Simulation summary

At the MS0 level, ordered Mg₀.₆Zn₀.₄Se (C2/m) shows an average volume per atom of 19.8 A^3/atom.

At the vdW-DF-cx level, CdHgZn2S4 (P-42m) (remark: doubtful: the differences between the cells may be largely numerical noise or rounding) shows a min. optical phonon freq. at Γ (imag. as negative) of 36.08 cm⁻¹.